Computed values

Compound & Symmetry & Case & Method & Substitution energy [eV] \\
\hline
rock-salt HfN & Fm-3m & As substituting for N, 1 in 27 & DFT-HSE06 & 5.12 \\